DFT results

## calcite-type ZnCO3, (11-20)-plane biaxial strain: -1%
PBE0 results
computed smallest direct gap: 7.592 eV

## B4PAsSb2 (R3m), +1% uniaxial strain along [11-20], other dimensions held
r2SCAN results
computed smallest direct gap: 1.292 eV

## RbNaMgO2 (C2/c, monoclinic)
GW (G0W0@HSE06) results
computed smallest direct gap: 5.464 eV

## Sr2SbSnAs (P2_1/m, monoclinic)
PBEsol results
computed smallest direct gap: 0.593 eV

## Cs2CdGeS4 (I-4, tetragonal)
DD-RSH-CAM results
computed smallest direct gap: 4.096 eV

## SrMgTe2 (R-3m, rhombohedral)
GLLB-SC results
computed smallest direct gap: 3.877 eV

## Mg2Zn4TeSSe4 (C2/m, monoclinic), fixed Mg2Cd4TeSSe4 cell
HISS results
computed smallest direct gap: 0.554 eV

## Mg4ZnS5 (I-4m2, tetragonal)
PBEsol results
computed smallest direct gap: 2.901 eV

## MgHfN2 (I4_1/amd, tetragonal)
r2SCAN+rVV10 results
computed smallest direct gap: 1.234 eV

## Na2InGaH4 (Amm2), +2.4% uniaxial strain along [001]
GW (G0W0@r2SCAN) results
computed smallest direct gap: 1.937 eV

## Rb2SnBrI3 (Immm, orthorhombic)
PBEsol results
computed smallest direct gap: 0.762 eV

## CsLaSe2O8 (P-3m1, trigonal)
WC results
computed smallest direct gap: 4.199 eV

## NaBaAlH6 (F-43m, cubic)
PBEsol results
computed smallest direct gap: 2.769 eV

## LaGeN2F (Cmcm, orthorhombic), under uniaxial strain of -1.6% in the [100] direction
GW (G0W0@r2SCAN) results
computed smallest direct gap: 2.870 eV

## CsSnGaF6 (P1, triclinic), under uniaxial strain of -3.6% in the [001] direction
HSE06 results
remark: doubtful: this method may have relaxed the cell to another structure than the given one
computed smallest direct gap: 6.088 eV

## Ru3As7P5 (P1, triclinic), ε = +3% along [010], all other strain components zero
PBEsol results
computed smallest direct gap: 0.909 eV